CeCrSbO6 (P-31c) by r²SCAN+U -> field gradient Vzz (Cr) 0.48 ×10²¹ V/m², field gradient's asymmetry (Cr) 0.03, quadrupole coupling size (Cr) 1.75 MHz, highest NQR line (Cr) 0.875 MHz, field gradient Vzz (Sb) 3.58 ×10²¹ V/m², field gradient's asymmetry (Sb) 0.01
AgBi5Nb4O18 (Cm) by r2SCAN -> field gradient Vzz (Ag) -3.62 ×10²¹ V/m², field gradient's asymmetry (Ag) 0.46
Mg8AgZn2 (Immm) by r2SCAN -> field gradient Vzz (Ag) -3.24 ×10²¹ V/m², field gradient's asymmetry (Ag) 0.42, field gradient Vzz (Zn) -1.24 ×10²¹ V/m², field gradient's asymmetry (Zn) 0.98, quadrupole coupling size (Zn) 3.66 MHz, highest NQR line (Zn) 0.972 MHz
PbYF7 (P21) by r2SCAN -> field gradient Vzz (Pb) -5.36 ×10²¹ V/m², field gradient's asymmetry (Pb) 0.69, field gradient Vzz (Y) 4.84 ×10²¹ V/m², field gradient's asymmetry (Y) 0.30
Ba6PSe2Br3 (C2/m) by r²SCAN+rVV10 -> field gradient Vzz (P) 0.83 ×10²¹ V/m², field gradient's asymmetry (P) 0.06, field gradient Vzz (Se) 2.09 ×10²¹ V/m², field gradient's asymmetry (Se) 0.03
Ca2Cu7Al3 (P2/m) by r2SCAN -> field gradient Vzz (Ca) 2.08 ×10²¹ V/m², field gradient's asymmetry (Ca) 0.18, quadrupole coupling size (Ca) 2.05 MHz, highest NQR line (Ca) 0.438 MHz
YTaRh2 (P4/mmm) by r2SCAN -> field gradient Vzz (Y) -12.3 ×10²¹ V/m², field gradient's asymmetry (Y) 0.00, field gradient Vzz (Ta) 8.71 ×10²¹ V/m², field gradient's asymmetry (Ta) 0.00, quadrupole coupling size (Ta) 668 MHz, highest NQR line (Ta) 143 MHz
Ti3TaFe2 (P4/mmm) by r2SCAN -> field gradient Vzz (Ta) 3.77 ×10²¹ V/m², field gradient's asymmetry (Ta) 0.00, quadrupole coupling size (Ta) 289 MHz, highest NQR line (Ta) 62.0 MHz, field gradient Vzz (Fe) 0.09 ×10²¹ V/m², field gradient's asymmetry (Fe) 0.00
Ba3Pd2Zn4 (C2/m) by r2SCAN -> field gradient Vzz (Pd) 7.06 ×10²¹ V/m², field gradient's asymmetry (Pd) 0.26, quadrupole coupling size (Pd) 113 MHz, highest NQR line (Pd) 33.4 MHz
Y2Mn3Ge5 (Ibam) by r2SCAN -> field gradient Vzz (Y) 2.19 ×10²¹ V/m², field gradient's asymmetry (Y) 0.35
Nb2Cr3Ru (P63/mmc) by r2SCAN -> field gradient Vzz (Nb) -1.48 ×10²¹ V/m², field gradient's asymmetry (Nb) 0.73, quadrupole coupling size (Nb) 11.4 MHz, highest NQR line (Nb) 1.82 MHz, field gradient Vzz (Cr) -2.07 ×10²¹ V/m², field gradient's asymmetry (Cr) 0.78
aurostibite (AuSb2) by r2SCAN -> field gradient Vzz (Sb) -2.70 ×10²¹ V/m², field gradient's asymmetry (Sb) 0.00, quadrupole coupling size (Sb) 35.5 MHz, highest NQR line (Sb) 10.6 MHz
La2Pd9Al (Cmmm) by r2SCAN -> field gradient Vzz (La) 11.0 ×10²¹ V/m², field gradient's asymmetry (La) 0.03, quadrupole coupling size (La) 54.8 MHz, highest NQR line (La) 11.8 MHz, field gradient Vzz (Al) 3.25 ×10²¹ V/m², field gradient's asymmetry (Al) 0.52
La3RuCu (P-1) by r2SCAN -> field gradient Vzz (Ru) -13.2 ×10²¹ V/m², field gradient's asymmetry (Ru) 0.92, quadrupole coupling size (Ru) 147 MHz, highest NQR line (Ru) 39.4 MHz, field gradient Vzz (Cu) -3.70 ×10²¹ V/m², field gradient's asymmetry (Cu) 0.86
Sr4AlBi4 (P42/nmc) by r²SCAN+rVV10 -> field gradient Vzz (Sr) -1.58 ×10²¹ V/m², field gradient's asymmetry (Sr) 0.57, quadrupole coupling size (Sr) 11.6 MHz, highest NQR line (Sr) 1.89 MHz, field gradient Vzz (Al) 0.25 ×10²¹ V/m², field gradient's asymmetry (Al) 0.00
AgBiZnO4 (Imma) by r2SCAN -> field gradient Vzz (Zn) 6.85 ×10²¹ V/m², field gradient's asymmetry (Zn) 0.37, quadrupole coupling size (Zn) 20.2 MHz, highest NQR line (Zn) 5.90 MHz
C22H30N4O2 (P-1) by r²SCAN+rVV10 -> field gradient Vzz (O) 13.6 ×10²¹ V/m², field gradient's asymmetry (O) 0.50, quadrupole coupling size (O) 8.43 MHz, highest NQR line (O) 2.42 MHz
MnFeZnN (R3m) by r2SCAN -> field gradient Vzz (Zn) -5.49 ×10²¹ V/m², field gradient's asymmetry (Zn) 0.09, quadrupole coupling size (Zn) 16.2 MHz, highest NQR line (Zn) 4.85 MHz, field gradient Vzz (N) 0.71 ×10²¹ V/m², field gradient's asymmetry (N) 0.10
Ti3Ru2Pt (P4/mmm) by r2SCAN -> field gradient Vzz (Ru) -0.54 ×10²¹ V/m², field gradient's asymmetry (Ru) 0.00, quadrupole coupling size (Ru) 6.06 MHz, highest NQR line (Ru) 1.82 MHz
CeAc4N5 (I4) by r2SCAN -> field gradient Vzz (Ac) -12.7 ×10²¹ V/m², field gradient's asymmetry (Ac) 0.79
LaAg3Se3 (R-3) by r²SCAN+rVV10 -> field gradient Vzz (Se) 5.24 ×10²¹ V/m², field gradient's asymmetry (Se) 0.55
Zr2MnGe2 (P4/mbm) by r2SCAN -> field gradient Vzz (Zr) -2.24 ×10²¹ V/m², field gradient's asymmetry (Zr) 0.78, quadrupole coupling size (Zr) 9.54 MHz, highest NQR line (Zr) 2.62 MHz, field gradient Vzz (Mn) -1.13 ×10²¹ V/m², field gradient's asymmetry (Mn) 0.00
CaLaAl3O7 (P21) by r2SCAN -> field gradient Vzz (Ca) -3.46 ×10²¹ V/m², field gradient's asymmetry (Ca) 0.48, quadrupole coupling size (Ca) 3.41 MHz, highest NQR line (Ca) 0.714 MHz, field gradient Vzz (La) -17.3 ×10²¹ V/m², field gradient's asymmetry (La) 0.31
Ba6Au2P (Pnnm) by r2SCAN -> field gradient Vzz (P) 0.14 ×10²¹ V/m², field gradient's asymmetry (P) 0.12
Zn(NO3)2 (Pa-3) by r2SCAN -> field gradient Vzz (Zn) -1.21 ×10²¹ V/m², field gradient's asymmetry (Zn) 0.00, quadrupole coupling size (Zn) 3.58 MHz, highest NQR line (Zn) 1.07 MHz, field gradient Vzz (N) -0.83 ×10²¹ V/m², field gradient's asymmetry (N) 0.00
Mg6Sn2Ge (Immm) by r2SCAN -> field gradient Vzz (Sn) -1.69 ×10²¹ V/m², field gradient's asymmetry (Sn) 0.16, field gradient Vzz (Ge) 2.17 ×10²¹ V/m², field gradient's asymmetry (Ge) 0.12, quadrupole coupling size (Ge) 10.3 MHz, highest NQR line (Ge) 1.71 MHz
AgAsSe2 (R-3) by r²SCAN+rVV10 -> field gradient Vzz (Ag) 4.67 ×10²¹ V/m², field gradient's asymmetry (Ag) 0.98, field gradient Vzz (As) -14.2 ×10²¹ V/m², field gradient's asymmetry (As) 0.20, quadrupole coupling size (As) 106 MHz, highest NQR line (As) 53.6 MHz
AgPd(SO4)2 (C2/m) by r2SCAN -> field gradient Vzz (Ag) 3.90 ×10²¹ V/m², field gradient's asymmetry (Ag) 0.55, field gradient Vzz (S) -2.99 ×10²¹ V/m², field gradient's asymmetry (S) 0.56, quadrupole coupling size (S) 5.01 MHz, highest NQR line (S) 2.63 MHz
InSiO3 (P-31m) by r2SCAN -> field gradient Vzz (In) -18.9 ×10²¹ V/m², field gradient's asymmetry (In) 0.00, quadrupole coupling size (In) 352 MHz, highest NQR line (In) 58.7 MHz, field gradient Vzz (Si) 0.47 ×10²¹ V/m², field gradient's asymmetry (Si) 0.00
Sr2RhGa7 (P-4m2) by r2SCAN -> field gradient Vzz (Sr) -2.00 ×10²¹ V/m², field gradient's asymmetry (Sr) 0.05, quadrupole coupling size (Sr) 14.8 MHz, highest NQR line (Sr) 2.46 MHz, field gradient Vzz (Rh) -2.93 ×10²¹ V/m², field gradient's asymmetry (Rh) 0.00
Y2NiRhAl4 (Amm2) by r2SCAN -> field gradient Vzz (Ni) 2.49 ×10²¹ V/m², field gradient's asymmetry (Ni) 0.70, quadrupole coupling size (Ni) 9.76 MHz, highest NQR line (Ni) 5.26 MHz, field gradient Vzz (Rh) 1.83 ×10²¹ V/m², field gradient's asymmetry (Rh) 0.37
Li2SnF6 (P42/mnm) by r2SCAN -> field gradient Vzz (Li) -0.045 ×10²¹ V/m², field gradient's asymmetry (Li) 0.89, quadrupole coupling size (Li) 0.043 MHz, highest NQR line (Li) 0.024 MHz, field gradient Vzz (Sn) -4.26 ×10²¹ V/m², field gradient's asymmetry (Sn) 0.43